Computed values

Formula & Space group & Case & Functional & Remark & Result \\
\hline
MnPd₈ & I4/mmm, no. 139 & - & PET-OMat-S (machine-learned potential) & - & shear modulus (Hill average) 49.84 GPa; Young's modulus (Hill average) 133.6 GPa; elastic constant C11 215.6 GPa; elastic constant C12 74.20 GPa; elastic constant C13 121.9 GPa; elastic constant C33 188.6 GPa \\
thortveitite-type In₂Ge₂O₇ & - & (100) biaxial strain, ε = -1.2% & r2SCAN & - & energy relative to the unstrained cell 2.494 meV/atom; mean in-plane stress, positive in tension -2.322 GPa \\
ScAgCu₂F₈ & I4̄, no. 82 & (001) biaxial strain, ε = +1.2% & HSE06 & - & lattice constant a 5.420 Å; lattice constant c 10.39 Å; density 4.702 g/cm³; mean distance to the nearest neighbour 1.969 Å; shortest distance from Sc to its first shell of neighbours 2.097 Å; longest distance from Sc to its first shell of neighbours 2.236 Å \\
MgCd₇S₅Se₃ & P3m1, no. 156 & - & PBEsol & - & calculated band gap 0.7 eV \\
NbAlF₃ & Pm3̄m, no. 221 & - & vdW-DF-cx & - & density of states within about 0.2 eV of the Fermi level 1.274 states/eV per atom \\
V3Ru2 & P4/mmm & -2% biaxial strain in the (110) plane & r2SCAN & - & density of states within about 0.2 eV of the Fermi level 0.994 states/eV per atom; mean in-plane stress, positive in tension -8.944 GPa \\
Ga₅N₂As₂Sb & Cm, no. 8 & - & r2SCAN & - & density 5.829 g/cm³; mean distance to the nearest neighbour 2.182 Å; lattice constant a 12.31 Å; lattice constant b 3.744 Å; lattice constant c 9.233 Å; β of the conventional cell 119.8 ° \\
Ba₃Cu₂P₄ & C2/m, no. 12 & - & optB88-vdW & doubtful & density of states within about 0.2 eV of the Fermi level 0.393 states/eV per atom \\
BaSbAs & P2₁/m, no. 11 & uniaxially strained by +1% along [001], zero transverse strain & OFR2 & doubtful & density of states within about 0.2 eV of the Fermi level 0.318 states/eV per atom \\
Ru₂VO₆ & P4₂/mnm, no. 136 & - & HSE06 & - & lowest optical phonon at the zone centre (negative if imaginary) -204.8 cm⁻¹ \\
Pb2Te3 & P1 & - & HSE06 & - & calculated smallest direct gap 1.236 eV \\
Co₂PdSiO₄ & Fmm2, no. 42 & - & PBEsol & - & volume 11 Å³/atom \\
C₈H₆N₂O₂Te₄ & P1̄, no. 2 & (010) biaxial strain, ε = -1.5% & LDA & - & density of states within about 0.4 eV of the Fermi level 0.097 states/eV per atom \\
C₁₂H₁₂Br₂Cl₂CuN₂ & P1̄, no. 2 & (001) biaxial strain, ε = -1.5% & LDA & - & net magnetic moment 0.0 μB/atom \\
KAlSe₂O₈ & P3̄m1, no. 164 & at p = 8 GPa & RS-DDH & - & calculated smallest direct gap 7.082 eV; median energy of the optical transitions 15.19 eV \\
TeSe₃O & P1, no. 1 & uniaxially strained by +4.5% along [010], zero transverse strain & B3PW91 & - & calculated band gap 2.2 eV \\